Calculated properties

Within r²SCAN+rVV10, initially bare Ru(0001), after adsorbing 5.3 Br per nm² (0.76 nm² cell) (remark: from a provisional projection) is found to have an ICOHP_avg(Br–Ru) for fcc-hollow Br adatoms each bound to 3 Ru of -1.73 eV and an average ICOBI-derived bond order between an added Br atom in an fcc hollow and its 3 bonded Ru neighbors of 0.28.